First-principles data

We ran r2SCAN on Al3 Hf1 Rh4 [R-3m] and found that its ε′(633 nm) is 5.7 and its dielectric loss factor ε″ at 633 nm wavelength is 16. When Ag7 Au2 In2 [C2/m] is calculated with r2SCAN, the ε′(633 nm) is -20 and the dielectric loss factor ε″ at 633 nm wavelength is 8.5. We ran r2SCAN on Ga4 Ir1 Sc1 [Cmcm] and found that its ε′(633 nm) is -1.3 and its dielectric loss factor ε″ at 633 nm wavelength is 25. We ran r2SCAN on In4 Pt13 Sc6 [Im-3m] and found that its ε′(633 nm) is 8.2 and its dielectric loss factor ε″ at 633 nm wavelength is 23. We ran r2SCAN on Au1 Ca2 Si3 Zn4 [P-4m2] and found that its ε′(633 nm) is 5.2 and its dielectric loss factor ε″ at 633 nm wavelength is 15. When Ba1 Si2 Zn2 [I4/mmm] is calculated with r2SCAN, the ε′(633 nm) is 10 and the dielectric loss factor ε″ at 633 nm wavelength is 22. We ran r2SCAN on CsCl-type MgHg and found that its ε′(633 nm) is -27 and its dielectric loss factor ε″ at 633 nm wavelength is 6.3. When Ga3 Mo1 Ru4 [I4/mmm] is calculated with r2SCAN, the ε′(633 nm) is 16 and the dielectric loss factor ε″ at 633 nm wavelength is 27. We ran r2SCAN on Ga12 Rh1 Y4 [Im-3m] and found that its ε′(633 nm) is -4.7 and its dielectric loss factor ε″ at 633 nm wavelength is 24. We ran r2SCAN on Ga2 Li3 [R-3m] and found that its ε′(633 nm) is 12 and its dielectric loss factor ε″ at 633 nm wavelength is 16. We ran r2SCAN on spinel trinickel tetrasulfide and found that its ε′(633 nm) is -5.4 and its dielectric loss factor ε″ at 633 nm wavelength is 18. We ran r2SCAN on Pd4Au4In [I4/mmm] and found that its ε′(633 nm) is -6.9 and its dielectric loss factor ε″ at 633 nm wavelength is 13. When Nb3Ru4Ge [R-3m] is calculated with r2SCAN, the ε′(633 nm) is 16 and the dielectric loss factor ε″ at 633 nm wavelength is 36. When WNi5Cu2 [I4/mmm] is calculated with r2SCAN, the ε′(633 nm) is -9.6 and the dielectric loss factor ε″ at 633 nm wavelength is 39. We ran r2SCAN on Ga2 In1 Ni5 [I4/mmm] and found that its ε′(633 nm) is -7.1 and its dielectric loss factor ε″ at 633 nm wavelength is 13. We ran r2SCAN on Cu5 Sc4 Sr1 [P4/mmm] and found that its ε′(633 nm) is -2.7 and its dielectric loss factor ε″ at 633 nm wavelength is 8.2. We ran r2SCAN on Al2 Cu3 Lu1 [Cmmm] and found that its ε′(633 nm) is -2.5 and its dielectric loss factor ε″ at 633 nm wavelength is 14. When Au1 Pt2 Sc5 [Pbam] is calculated with r2SCAN, the ε′(633 nm) is -2.9 and the dielectric loss factor ε″ at 633 nm wavelength is 13. We ran r2SCAN on Ir1 La4 Pd2 [C2/m] and found that its ε′(633 nm) is -0.16 and its dielectric loss factor ε″ at 633 nm wavelength is 16. When Al1 Nb1 Pd1 Pt1 [P4mm] is calculated with r2SCAN, the ε′(633 nm) is -4.2 and the dielectric loss factor ε″ at 633 nm wavelength is 16. When Y6MgAg5 [Immm] is calculated with r2SCAN, the ε′(633 nm) is -3.0 and the dielectric loss factor ε″ at 633 nm wavelength is 9.3. We ran r2SCAN on Au1 Pd1 Pt1 [P3m1] and found that its ε′(633 nm) is -14 and its dielectric loss factor ε″ at 633 nm wavelength is 19. When BaCu2Sb2 [C2/m] is calculated with r2SCAN, the ε′(633 nm) is 3.3 and the dielectric loss factor ε″ at 633 nm wavelength is 14. When In1 Pt2 Ti2 [P42/mnm] is calculated with r2SCAN, the ε′(633 nm) is -3.1 and the dielectric loss factor ε″ at 633 nm wavelength is 27. When La2 Pd1 Zn1 [P21/m] is calculated with r2SCAN, the ε′(633 nm) is -7.0 and the dielectric loss factor ε″ at 633 nm wavelength is 12. We ran r2SCAN on Au4 In3 Sr2 Zn1 [P-4m2] and found that its ε′(633 nm) is -16 and its dielectric loss factor ε″ at 633 nm wavelength is 18. When Ag1 In3 La3 Rh2 [P-62m] is calculated with r2SCAN, the ε′(633 nm) is -0.67 and the dielectric loss factor ε″ at 633 nm wavelength is 19. When Al1 Ba2 In1 [Imm2] is calculated with r2SCAN, the ε′(633 nm) is 4.3 and the dielectric loss factor ε″ at 633 nm wavelength is 15. When Pd1 Ti1 Zn1 [P-3m1] is calculated with r2SCAN, the ε′(633 nm) is -3.2 and the dielectric loss factor ε″ at 633 nm wavelength is 20. When CdPo [F-43m] is calculated with r2SCAN+rVV10, the ε′(633 nm) is 13 and the dielectric loss factor ε″ at 633 nm wavelength is 4.9. When Ga5 Rh1 Zr3 [P-62m] is calculated with r2SCAN, the ε′(633 nm) is 12 and the dielectric loss factor ε″ at 633 nm wavelength is 24. We ran r2SCAN on Zr6AuBi [Pm-3] and found that its ε′(633 nm) is -16 and its dielectric loss factor ε″ at 633 nm wavelength is 21.